{"formula": "trigonal SnGe2O6", "sg": "P-31m", "xc": "LDA (VWN)", "remark": "doubtful", "hole conductivity effective mass (directional harmonic mean) [mₑ]": 3.924}
{"formula": "rhombohedral IrNi3Ta2", "sg": "R-3m", "case": "on the lattice of Ta2CoNi3", "xc": "PBEsol", "DOS near EF (about ±0.2 eV) [states/eV per atom]": 1.039}